Calculated properties

[BEEF-vdW on rev-vdW-DF2 geometries] uncoated hexagonal La2O3 (0001), ordered monolayer of the amine C6H7N (R-NH2 → RNH2*, R = phenyl), 2.99 molecules per nm², 2 per cell (remark: not checked against measurements): reaction energy per molecule (from the uncoated surface and the gas, negative if favourable) = -0.76 eV
[HSE] 4H-silicon carbide, Sc incorporated on the Si sublattice complexed with the F interstitial, 4H polytype, charge +1, spin 1/2, on the quasi-cubic site of Si, about Cs symmetry, nucleus: C with 3 Si at 1.82 to 1.85 Å and 1 Sc at 2.06 Å, 3.69 Å from the atom with the most spin, mean of 2 alike: isotropic ¹³C hyperfine coupling a = 2.30 MHz, axial ¹³C hyperfine coupling b (A∥ = a + 2b) = 3.26 MHz, net spin on the atom (in its Voronoi cell) = 0.029 electrons, net p spin on the atom (in its PAW sphere) = 0.017 electrons
[HSE] IGZO (space group P2/m, No. 10), Mg incorporated on the Zn sublattice complexed with W incorporated on the In sublattice, Ga and Zn ordered in rows, charge +1, spin 1, on the In site with 6 O at a mean 2.19 Å, about C1 symmetry, nucleus: In with 6 O at 2.15 to 2.23 Å, 3.32 Å from the atom with the most spin (remark: sensitive to the k-mesh): quadrupole coupling eQVzz/h of ¹¹⁵In = 150 MHz, field-gradient asymmetry η = 0.53, net spin on the atom (in its Voronoi cell) = 0.018 electrons, net s spin on the atom (in its PAW sphere) = 0.017 electrons, net p spin on the atom (in its PAW sphere) = 0.005 electrons, net d spin on the atom (in its PAW sphere) = 0.001 electrons
[r²SCAN] additional O atom in a-Hf41Si11N48, in one cell, at the highest saddle of the easiest endless path, with nearby atoms Si 1.61, Hf 2.38, Hf 2.43, Hf 2.52 Å away (remark: a learned potential made the glass; no mode is imaginary here, as the unstable one also moves the host): vibrational frequency of O in the fixed host (lowest of three modes) = 172 cm⁻¹, vibrational frequency of O in the fixed host (middle of three modes) = 259 cm⁻¹, vibrational frequency of O in the fixed host (highest of three modes) = 734 cm⁻¹
[harmonic transition-state theory on optB88-vdW//rev-vdW-DF2] the reaction Ir(cod)(Cp)* → Ir(cod)* + (Cp)* on Ir(211) precovered with 7.7 NH per nm², 1.82 nm² cell, cod: 1,5-cyclooctadiene (remark: the same calculation in rev-vdW-DF2 missed its lab check on clean surfaces' barriers; an adsorbate's ring lies on the surface, and has nearly left its metal; a lower path may have been missed; DFT didn't follow the whole path; may be too fast, as any rise to the separated fragments isn't counted): log10 of the forward rate constant in s⁻¹ (200 °C) = -3.5, log10 of the forward rate constant in s⁻¹ (300 °C) = -0.4, log10 of the forward rate constant in s⁻¹ (400 °C) = 1.7
[HSE] wurtzite aluminum nitride, Zr incorporated on the Al sublattice, charge 0, spin 1/2, about Cs symmetry, nucleus: Al with 4 N at 1.87 to 1.92 Å, 3.01 Å from the atom with the most spin: quadrupole coupling eQVzz/h of ²⁷Al = -2.64 MHz, field-gradient asymmetry η = 0.45, net spin on the atom (in its Voronoi cell) = 0.013 electrons, net s spin on the atom (in its PAW sphere) = 0.003 electrons, net d spin on the atom (in its PAW sphere) = 0.004 electrons
[r²SCAN] amorphous phase of In-Ga-Zn-O with 2:1:3 cation stoichiometry, O atom (bonded to 2 In and 2 Zn; 3.07 Å from the defect) at interstitial H (charge -1; as a hydroxyl; nearest metals In at 2.5 Å, In at 2.5 Å, Zn at 2.9 Å, In at 2.9 Å and Zn at 3.0 Å) (remark: not checked against measurements; a learned potential made the glass; metals trap two of the electrons, and in HSE06 such forms are almost never as stable as charge +1; includes a lasting rearrangement of the glass; without the cell's charged background, about 0.2 eV higher per unit of positive charge; with the core hole its sign may differ): initial-state O 1s binding-energy shift (relative to its element's mean in the defect-free film) = -0.04 eV, initial-state O 1s binding-energy shift (relative to the same atom without the defect) = -0.17 eV
[HSE06-D3(BJ)//r2SCAN+rVV10 with a CCSD(T) cluster correction] OH-functionalized silicon (111) with a single Si-OH bond at each outermost atom, etch step (*Si)3Si(OH) + HCl(g) → (*Si)2SiCl(OH) + *SiH (HCl breaking the Si-Si back bond), 1.15 nm² cell (remark: not checked against measurements; a proton is already shared or passed in the adsorbed state): adsorption energy before reaction (negative if bound) = -0.31 eV
[PBEsol on rescaled r2SCAN geometries] titanium disilicide (space group Cmcm, No. 63), free-standing 1.47 nm diameter [100] nanowire, 42 atoms per repeat, as Ti14Si28, 300 K, current along the wire (remark: not checked against measurements; functionals differ widely on its moments; its moments gain little, and may vanish with more k-points): ballistic conductance = 6.48 G₀, ballistic conductance per cross-sectional area = 0.301 ×10¹⁵ S/m², ratio to the bulk's ballistic conductance per area = 0.796, ratio to the bulk's conductivity (at the same constant relaxation time) = 0.292
[ωB97M-V//ωB97X-D3(BJ)] gas-phase abstraction Ti(N(CH3)2)2Cl2 + SiH3 → Ti(N(CH3)2)2Cl + SiH3Cl (remark: this method missed its lab check on transition metals' reaction enthalpies): reaction enthalpy at 298 K = -40.6 kJ/mol, Gibbs energy of reaction at 100 °C and 1 bar = -44.0 kJ/mol, Gibbs energy of reaction at 200 °C and 1 bar = -44.6 kJ/mol, Gibbs energy of reaction at 300 °C and 1 bar = -45.0 kJ/mol, Gibbs energy of reaction at 400 °C and 1 bar = -45.4 kJ/mol
[r²SCAN] interstitial Ni in a-SiOₓ with stoichiometry parameter x = 1.5, mean over cells' lowest sites (remark: not checked against measurements; the glass is a bond-switching model): transition level above valence band (+1/0) = 0.42 eV, transition level above valence band (0/-1) = 2.51 eV
[r²SCAN] Cu occupying Ir sites at the coincidence-lattice interface of IrAl(110) against Ta-terminated TaN(0001) (WC structure), one solute atom per 1.14 nm², matched at 9:16 surface cells, rotated by 5.9°, TaN strained by -0.4% and -4.2% (remark: not checked against measurements; an idealized interface, with no sites tried inside the TaN; the host has moments that may be an artifact; the conductor would break within itself first): free-surface segregation energy from a substitutional site in bulk IrAl (negative if bound) (solute on the TaN fracture surface) = 0.35 eV
[r²SCAN] polar orthorhombic (Pca21) Hf0.5Zr0.5O2 with Mg on 3.12% of the cation sites and W on 3.12% of the cation sites, stress-free, one quasi-random Hf15Zr15MgWO64 cell, uniform polarization reversal with oxygen crossing the cation planes, through Pbcm (remark: not checked against measurements): switching barrier = 159.5 meV per formula unit, energy of the reversed state relative to the start, with the dopants left in place = -0.3 meV per formula unit, spontaneous polarization (half the charge switched along c) = 70.3 μC/cm²
[r2SCAN+rVV10] a-SiO2 with 2.1 OSiMe3/nm² and 2.1 OH/nm², etch step (*O)3Si(OSi(CH3)3) + HF(g) + HF(g) → (*O)3SiF + HF(g) + Si(CH3)3(OH)(g) (HF replacing OSi(CH3)3, with a second HF as the proton's relay), at the Si that starts bonded to O at 1.59, O at 1.61, O at 1.65 and O at 1.65 Å, whose 1.59 Å bond breaks, 1.45 nm² cell (remark: one patch of a glass that a learned potential made; one site of one small amorphous model; charges from the smooth valence density): Bader charge of the reacting Si atom at the transition state = 3.24 e, Bader charge of the reacting O atom at the transition state = -1.57 e
[transition-state theory on PBEsol] individual Fe atom on the (111) surface of Pd (remark: the same calculation in r2SCAN+rVV10 missed its lab check on barriers): rate per path of hopping in the easiest direction (25 °C) = 5.2e+09 s⁻¹, rate per path of hopping in the easiest direction (100 °C) = 1.9e+10 s⁻¹, rate per path of hopping in the easiest direction (250 °C) = 8.3e+10 s⁻¹
[rev-vdW-DF2//r2SCAN+rVV10] LaF3(0001) facet, ligand transfer F* + AlCl(CH3)2 → Cl* + AlF(CH3)2, which hands Cl to a top La atom (originally bonded to 9 F; already with 2 Cl in place of as many F), 1.33 nm² cell (remark: r2SCAN+rVV10 missed its lab check on barriers; a higher saddle may lie on the way; a lower path may exist; the saddle may be that of another motion): activation barrier (from the adsorbed state) = 0.54 eV, transition-state energy (relative to the separated reactants) = -1.05 eV, reverse barrier (from the adsorbed products) = 0.93 eV